Computed values

[r2SCAN+rVV10] Ti2ZnN MAX phase, Pb-for-Ti substitution (Pb_Ti), 1 out of 16: energy of substitution = 3.37 eV
[r²SCAN] intermetallic TaNb2Mo3 (space group No. 123), Ti-for-Nb substitution (Ti_Nb), 1 out of 8: energy of substitution = 0.18 eV
[GGA-PBEsol] intermetallic LaAuBi2 (space group No. 129), Ag-for-Au substitution (Ag_Au), 1 out of 8: energy of substitution = 0.20 eV
[LDA] Sc4GeTe3 (space group No. 65), I-for-Te substitution (I_Te) (site 2 of 2), 1 out of 12 (remark: doubtful: it includes the strain energy of another functional's geometry): energy of substitution = 0.69 eV
[r²SCAN] intermetallic CaMgNi2In4 (space group No. 38), Cd-for-Ca substitution (Cd_Ca), 1 out of 4: energy of substitution = 1.61 eV
[N12] iron oxide Fe2O3 (space group No. 167), Ni-for-Fe substitution (Ni_Fe), 1 out of 16 (remark: doubtful: it includes the strain energy of another functional's geometry): energy of substitution = 8.45 eV
[optB88-vdW] ordered In0.25Al0.75As0.375Sb0.625 (space group No. 160), Si-for-Sb substitution (Si_Sb) (site 5 of 5), 1 out of 15 (remark: doubtful: it includes the strain energy of another functional's geometry): energy of substitution = 0.97 eV
[GGA-PBEsol] wurtzite MgSe (space group No. 186), Ge-for-Se substitution (Ge_Se), 1 out of 24: energy of substitution = 4.84 eV
[HSE06] kesterite-type Cu2ZnGeTe4, Mn-for-Zn substitution (Mn_Zn), 1 out of 4: energy of substitution = -0.09 eV
[HSE06] fluorite-type NiSi2, Rh-for-Ni substitution (Rh_Ni), 1 out of 8: energy of substitution = -1.03 eV
[HSE06] lanthanum nickel germanide LaNi6Ge4 (space group No. 187), As-for-Ge substitution (As_Ge) (9-fold site), 1 out of 12 (remark: doubtful: it includes the strain energy of another functional's geometry): energy of substitution = -0.18 eV
[r²SCAN] MgY4Zn2Al (space group R-3m), La substituting for Y (14-fold site), 1 in 16: energy of substitution = 0.29 eV
[r²SCAN] NbRuNiAl (space group I-4m2), Ir substituting for Ru, 1 in 8: energy of substitution = -0.45 eV
[GGA-PBEsol] Mn3Fe4 (space group R3), Al substituting for Fe (site 2 of 2), 1 in 20 (remark: doubtful): energy of substitution = -0.90 eV
[optB88-vdW] scandium indium aluminum nitride ScInAlN3 (space group No. 10), Sn-for-Al substitution (Sn_Al), 1 out of 4 (remark: doubtful: it includes the strain energy of another functional's geometry): energy of substitution = 3.97 eV
[HSE06] Zr6SiSb2 (space group P31m), Nb substituting for Zr (12-fold site), 1 in 18: energy of substitution = 0.76 eV
[OFR2] tetragonal BaWO4, Ti-for-W substitution (Ti_W), 1 out of 8 (remark: doubtful: it includes the strain energy of another functional's geometry): energy of substitution = 2.66 eV
[PET-OMat-S (machine-learned potential)] potassium scandium ruthenium oxide K2ScRuO6 (space group No. 225), Ba-for-K substitution (Ba_K), 1 out of 8: energy of substitution = -3.56 eV
[r2SCAN-L] platinum silicide PtSi2 (space group No. 58), Bi-for-Si substitution (Bi_Si), 1 out of 16: energy of substitution = 0.78 eV
[GGA-PBEsol] CsRbCd2Sb2 (space group P4mm), Te substituting for Sb (site 1 of 2), 1 in 8: energy of substitution = -0.66 eV
[PET-MAD-S 1.6 (machine-learned potential)] intermetallic MoPt2Cu (space group No. 123), W-for-Mo substitution (W_Mo), 1 out of 8: energy of substitution = 0.10 eV
[HSE06] intermetallic Sc3Zn2In (space group No. 123), Nb-for-Sc substitution (Nb_Sc) (8-fold site), 1 out of 12: energy of substitution = 1.08 eV
[r2SCAN+rVV10] ordered In0.25Ga0.75Te0.25Se0.75 (space group No. 156), I-for-Te substitution (I_Te), 1 out of 4 (remark: doubtful: it includes the strain energy of another functional's geometry): energy of substitution = 0.67 eV
[SevenNet-l3i5 (machine-learned potential)] intermetallic TaMo6 (space group No. 148), Nb-for-Ta substitution (Nb_Ta), 1 out of 5: energy of substitution = 0.20 eV
[HSE06] intermetallic V2CoPd (space group No. 123), Cd-for-Pd substitution (Cd_Pd), 1 out of 8: energy of substitution = 1.25 eV
[GGA-PBEsol] ordered CaNi2P0.5As1.5 (space group No. 115), Se-for-P substitution (Se_P), 1 out of 4: energy of substitution = 0.32 eV
[optB88-vdW] magnesium lanthanum aluminum sulfide MgLa3AlS7 (space group No. 173), P-for-S substitution (P_S) (site 3 of 3), 1 out of 14 (remark: doubtful: it includes the strain energy of another functional's geometry): energy of substitution = 3.12 eV
[optB88-vdW] hafnium zirconium tin selenide HfZr2SnSe8 (space group No. 164), In-for-Hf substitution (In_Hf), 1 out of 4 (remark: doubtful: it includes the strain energy of another functional's geometry): energy of substitution = 3.68 eV
[MACE-MPA-0 (machine-learned potential)] chalcopyrite AgGaS2 (space group I-42d), Nb substituting for Ag, 1 in 8: energy of substitution = 1.29 eV
[r²SCAN] Sc2Rh5B2Ge (space group No. 127), Ti-for-Sc substitution (Ti_Sc), 1 out of 8: energy of substitution = 0.96 eV
[GGA-PBEsol] hafnium gallium carbide Hf5Ga2C3 (space group No. 12), B-for-C substitution (B_C) (site 2 of 2), 1 out of 9: energy of substitution = 1.33 eV
[GAM] fluorite-type PtAl2, Ga-for-Pt substitution (Ga_Pt), 1 out of 16 (remark: doubtful): energy of substitution = 1.61 eV